Calculated properties

1. YReB4 [#55], (041) surface: r2SCAN surface energy σ 2.31 J/m²
2. CaAl3 [#63], (010) surface: r2SCAN surface energy σ 0.76 J/m²